First-principles data

Formula	Symmetry	System	Method	Calculated smallest direct gap [eV]
MgSnZn2O4	Cm	+3% uniaxial strain along [001]	HSE06@PBE	2.874
NbTaK2O6	P4/mmm, tetragonal	+2.4% [001] uniaxial strain, lateral dimensions fixed	HSE06	3.131